Sr2NiGe3 in #191 | DFT-r2SCAN | modulus of rigidity (G) 43 GPa | Young's modulus E 104 GPa
Ag8Hg3Sn4TaSe16 in #1 | r²SCAN+rVV10 | modulus of rigidity (G) 10 GPa | Young's modulus E 27 GPa
Hf5Sn3 in #193 | DFT-r2SCAN | modulus of rigidity (G) 54 GPa | Young's modulus E 141 GPa
CrB-type ScSi | r²SCAN+rVV10 | modulus of rigidity (G) 77 GPa | Young's modulus E 187 GPa
RbNdS2 in R-3m | DFT-r2SCAN | modulus of rigidity (G) 26 GPa | Young's modulus E 65 GPa
Nd5CuTe4 in #87 | r²SCAN+rVV10 | modulus of rigidity (G) 32 GPa | Young's modulus E 83 GPa
Li2TcCl6 in R-3 | r²SCAN+rVV10 | modulus of rigidity (G) 12 GPa | Young's modulus E 29 GPa
NbGa2 in #141 | DFT-r2SCAN | modulus of rigidity (G) 66 GPa | Young's modulus E 170 GPa
Hg2In2Te in #166 | r²SCAN+rVV10 | modulus of rigidity (G) 11 GPa | Young's modulus E 30 GPa
La2N2S in #15 | DFT-r2SCAN | modulus of rigidity (G) 55 GPa | Young's modulus E 137 GPa
cubic Pt3Al | DFT-r2SCAN | modulus of rigidity (G) 100 GPa | Young's modulus E 265 GPa
RhB12S11O54 in #1 | r²SCAN+rVV10 | modulus of rigidity (G) 37 GPa | Young's modulus E 85 GPa
Sc4SbTe3 in #194 | DFT-r2SCAN | modulus of rigidity (G) 41 GPa | Young's modulus E 102 GPa
Tb3ThN4 in #65 | DFT-r2SCAN | modulus of rigidity (G) 114 GPa | Young's modulus E 280 GPa
MnCo5 in #164 | DFT-r2SCAN | modulus of rigidity (G) 101 GPa | Young's modulus E 256 GPa
Ba3VO6 in Cmc21 | r²SCAN+U | modulus of rigidity (G) 19 GPa | Young's modulus E 50 GPa
YCu8Ga7O16 in C2/m | DFT-PBEsol | modulus of rigidity (G) 56 GPa | Young's modulus E 150 GPa
ZrPdSn in #62 | DFT-r2SCAN | modulus of rigidity (G) 53 GPa | Young's modulus E 139 GPa
TiPd6Bi in #123 | r²SCAN+rVV10 | modulus of rigidity (G) 61 GPa | Young's modulus E 163 GPa
Sc2Ti3Ge4 in P21/c | DFT-r2SCAN | modulus of rigidity (G) 78 GPa | Young's modulus E 191 GPa
Hf3ZrO in #8 | r²SCAN+rVV10 | modulus of rigidity (G) 65 GPa | Young's modulus E 169 GPa
OsMo7Se16 in #1 | r²SCAN+rVV10 | modulus of rigidity (G) 29 GPa | Young's modulus E 72 GPa
Zr3Mn8Zn in P3m1 | DFT-r2SCAN | modulus of rigidity (G) 59 GPa | Young's modulus E 142 GPa
Ti5Si2C3 MAX phase | DFT-PBEsol | modulus of rigidity (G) 142 GPa | Young's modulus E 341 GPa